Computed values

TaNi (P4/nmm) (+1.5% biaxial strain in the (001) plane) was studied in r²SCAN, where its lattice parameter a equals 3.187 Å, its lattice parameter c equals 5.696 Å, its crystallographic density D_x equals 13.76 g/cc, its mean nearest-neighbor separation equals 2.586 Å, its minimum first-shell coordination distance d_min of Ni equals 2.586 Å and its maximum first-shell bond length around nickel equals 2.622 Å.
Within rVV10, HfMoSe₂Te₂ (P6̄m2, #187) is found to have a lattice parameter a of 3.596 Å, a lattice parameter c of 13.77 Å, a crystallographic density D_x of 7.405 g/cc and a mean nearest-neighbor separation of 2.755 Å.
Within r²SCAN, NaFePb2O6 (R3) is found to have a lattice parameter a of 5.453 Å, a lattice parameter c of 15.12 Å, a crystallographic density D_x of 7.536 g/cc and a mean nearest-neighbor separation of 1.988 Å.
MgTiSiO5 (Cc) was studied in r²SCAN, where its lattice parameter a equals 6.817 Å, its unit-cell parameter b equals 8.140 Å, its lattice parameter c equals 7.073 Å, its crystallographic density D_x equals 3.369 g/cc, its mean nearest-neighbor separation equals 1.727 Å and its interaxial angle β in the conventional cell equals 115.1 °.
Li3Cl2At (Imm2) (-1.2% biaxial strain in the (001) plane) was studied in r²SCAN, where its lattice parameter a equals 4.173 Å, its unit-cell parameter b equals 12.50 Å, its lattice parameter c equals 5.721 Å, its crystallographic density D_x equals 3.359 g/cc, its mean nearest-neighbor separation equals 2.450 Å and its minimum first-shell coordination distance d_min of Li equals 2.372 Å.
Mg₂O₃Sr (Immm, #71) was studied in r²SCAN, where its lattice parameter a equals 3.359 Å, its unit-cell parameter b equals 4.133 Å, its lattice parameter c equals 10.54 Å, its crystallographic density D_x equals 4.182 g/cc and its mean nearest-neighbor separation equals 2.120 Å.
Within r²SCAN, Au₃LiZn₂ (P4/mmm, #123) (remark: doubtful: the k-mesh, or the interpolation on it, may be too coarse) is found to have a lattice parameter a of 3.146 Å and a lattice parameter c of 9.280 Å.
Within HSE06, CuCd2GaTe4 (I-42m) is found to have a lattice parameter a of 6.290 Å, a lattice parameter c of 12.69 Å, a crystallographic density D_x of 5.746 g/cc and a mean nearest-neighbor separation of 2.686 Å.